Computed values

We ran HSE06 ΔSCF on an O atom (bonded to 4 Zr at 2.14 to 2.34 Å; 2.2 Å into the amorphous ZrO2 from the interface) in a stack of amorphous ZrO2 on amorphous SiO2 (remark: atoms' shifts narrowly missed their lab check; one small model of the interface) and found that its core-level O 1s binding-energy shift (relative to the mean line inside the amorphous ZrO2) is -0.05 eV.
We ran B2GP-PLYP-D3(BJ)//ωB97X-D3(BJ) on the gas-phase dissociative ionization e⁻ + WOF4(OMe2) → WF4(OMe2) + O⁺ + 2 e⁻ (remark: not checked against measurements) and found that its thermochemical threshold energy at 0 K is 21.30 eV.
When the reaction CH2NH* → CH2N* + H* on Al/Sc-terminated Al3Sc(111) is calculated with optB88-vdW//rev-vdW-DF2 (remark: the same calculation in rev-vdW-DF2 missed its lab check), the activation barrier from the adsorbed reactant is 1.39 eV and the energy of the transition state relative to the gas-phase reactant is -0.73 eV.
We ran r2SCAN+rVV10//rev-vdW-DF2 on the reaction 10 Al(CH3)2Cl(g) + TiF4(g) + 7/2 H2(g) → TiAl(s) + 4 Al(CH3)2F(g) + 5 Al(CH3)Cl2(g) + 7 CH4(g) (remark: this method missed its lab check, putting depositions too far uphill) and found that its electronic reaction energy is -4.93 eV, its reaction free energy with each gas at 1 bar (200 °C) is -4.55 eV, its reaction free energy with each gas at 1 bar (300 °C) is -4.58 eV and its reaction free energy with each gas at 1 bar (400 °C) is -4.61 eV.
When the iron–cadmium neutral-atom pair in isolation (lowest-energy state found, classical scattering from the repulsive branch, as a function of c.m. collision energy) is calculated with scalar-relativistic ωB97M-V (remark: not checked against measurements), the momentum-transfer cross section (at 100 eV) is 4.33 Å², the momentum-transfer cross section (at 300 eV) is 2.62 Å², the momentum-transfer cross section (at 1000 eV) is 1.41 Å² and the momentum-transfer cross section (at 3000 eV) is 0.763 Å².
When aluminum interstitial in amorphous GeO2 (mean of per-cell minimum-energy sites) is calculated with DFT-r2SCAN (remark: not checked against measurements; a learned potential made the glass), the transition level above valence band (+3/+1) is 0.99 eV.
We ran RPBE//r2SCAN+rVV10 on the removal of one surface atom as AlCl3(g) on NiAl (110) surface, bare before adsorption, with 4.3 × 10¹⁴ Cl atoms/cm² adsorbed (in-plane supercell area: 0.92 nm2) (remark: not checked against measurements; an upper bound) and found that its removal energy (at the easiest site found, with any ligands taken from the surface) is 0.61 eV.
When Ni_5 supported on bare W2N(001) with the tetragonal β-Mo2N structure (before reaction with the surface) is calculated with RPBE (remark: the same calculation in r2SCAN+rVV10 missed its lab check; rests on an intact structure that is metastable against reacting with the surface; the surface is metastable, as it has a lower form), the energy of the heaped or upright form less the flat-lying form is 1.31 eV.